| crystal | space group | theory | remark | formation enthalpy [eV atom⁻¹] |
|---|---|---|---|---|
| Co$_3$Ni | R-3m, No. 166 | MACE-MPA-0 (machine-learned potential) | - | 0.0 |
| CeNi$_2$In | Fm-3m, No. 225 | SevenNet-0 (machine-learned potential) | - | -0.4 |
| TiMoS$_3$Se | R3m, No. 160 | HSE06+D3(BJ) | - | -1.2 |
| C$_2$F$_6$S | P2$_1$/m, No. 11 | r2SCAN+D3(BJ) | doubtful: it includes the strain energy of another functional's geometry | -1.1 |